Computed values

metal-insulator-metal stack (amorphous Al2O3, Mo(110) electrodes, O excess of 6.2 atoms/nm²), Mo atom (bonded to 1 C at 2.18 Å, 1 O at 2.47 Å and 6 Mo at 2.54 to 3.19 Å; bonded to the added C; in the electrode's outer plane) at interstitial C (in the electrode's outer plane) in a stack; LAK ΔSCF on r2SCAN geometries (remark: atoms' shifts narrowly missed their lab check; one small model of the interface; the stack has a lower, rebuilt form; includes a wider rearrangement of the stack); ΔEB(Mo 3d) relative to the same atom in the defect-free system -0.08 eV
Mo(110)/monoclinic HfO2(010)/Mo(110) stack, Mo atom (bonded to 1 N at 2.08 Å and 9 Mo at 2.60 to 3.19 Å; bonded to the added N; in the electrode's outer plane) at N on O's site (1.4 Å outside the electrode's outer plane) in a stack; PBEsol ΔSCF on r2SCAN geometries (remark: atoms' shifts narrowly missed their lab check; one small model of the interface); ΔEB(Mo 3d) relative to the same atom in the defect-free system -0.11 eV; initial-state contribution to the Mo 3d core-level shift relative to the same atom without the defect -0.18 eV; final-state term of ΔEB(Mo 3d) relative to the same atom in the defect-free model 0.07 eV
a-HfO2-coated MoS2 monolayer, Mo atom (bonded to 5 S at 2.38 to 2.39 Å and 1 Cl at 2.45 Å; bonded to the added Cl; 3.1 Å into the monolayer MoS2 from the other interface) at Cl on S's site with added H (charge +2; 0.6 Å into the monolayer MoS2 from the interface) in a stack; r2SCAN ΔSCF on HSE06+D3(BJ) geometries (remark: atoms' shifts narrowly missed their lab check; one small model of the interface); Mo 3d core-level binding-energy shift relative to the mean line inside the defect-free monolayer MoS2 0.56 eV